Calculated properties

According to optB88-vdW, UPt4Sn (space group F-43m) has a ΔH_f of -0.55 eV/atom.

According to r2SCAN meta-GGA, CrCo2 (space group Pnma) (keeping the CrRh2 lattice) has a degree of spin polarisation around E_F of 6.94 % and a highest spin moment of any atom of 2.963 μ_B.

According to r2SCAN meta-GGA, LiMnSb (space group P4/nmm) (remark: not the ground state) has a near-Fermi-level density of states (DOS, window half-width ≈ 0.2 eV) of 0.266 states/eV per atom, a degree of spin polarisation around E_F of -53.81 % and a highest spin moment of any atom of 4.563 μ_B.

According to PET-OMat-S (machine-learned potential), hexagonal La2O3 (space group P-3m1) has a C44 of 55.00 GPa, a Poisson's ratio (Voigt–Reuss–Hill average) of 0.356, a longitudinal sound velocity v_l (polycrystalline) of 4.978 km/s, an isotropic aggregate V_S of 2.355 km/s and an elastic Debye temperature θ_D of 309.3 K. Measurements on it find a Debye temperature of 433 K.